Simulation summary

Mo2Gd2O7 (C2/m, #12) / DFT-PBEsol / average nearest-neighbor distance at the 4-coordinate Mo site: 1.900 Å